We ran r²SCAN on CaSrTi2O6 in Pmm2 (+1.5% uniaxial strain along [100]) and found that its volume is 11.9 Å³/atom.

We ran PBE on CaMgRb2F6 in #225 (under uniaxial strain of +1% in the [001] direction) and found that its density is 3.604 g/cm³, its mean distance to the nearest neighbour is 2.264 Å, its shortest distance from F to its first shell of neighbours is 2.033 Å, its longest distance from F to its first shell of neighbours is 2.291 Å and its mean transverse strain is -0.220 %.

When Sb3GaPAs3 in #25 is calculated with PET-OMAD-S (machine-learned potential), the lowest optical phonon at the zone centre (negative if imaginary) is 48.78 cm⁻¹.

When ZrPtGe2 in #31 (sheared by +1.5% between the [010] and [100] axes) is calculated with PET-OMAD-S (machine-learned potential), the energy relative to the unstrained cell is 0.842 meV/atom and the shear stress is 1.024 GPa.

When La2YAl3O9 in #65 is calculated with LAK (remark: doubtful: it includes the strain energy of another functional's geometry), the energy of formation is -3.61 eV/atom.

We ran PET-OMat-S (machine-learned potential) on In3GaAs2Sb2 in #160 and found that its lowest optical phonon at the zone centre (negative if imaginary) is 29.95 cm⁻¹.

We ran WC on cubic TiH2 (under 4.5 GPa pressure) and found that its density of states within about 0.2 eV of the Fermi level is 0.565 states/eV per atom, its mean Fermi velocity is 1.943 10⁵ m/s, its Drude plasma energy (mean over directions) is 2.937 eV and its resistivity times mean free path, ρλ (mean over directions) is 10.70 10⁻¹⁶ Ω m².

We ran PBEsol on In2GaAl3N6 in #8 (under uniaxial strain of +0.8% in the [010] direction) and found that its longest distance from In to its first shell of neighbours is 2.170 Å and its mean transverse strain is -0.213 %.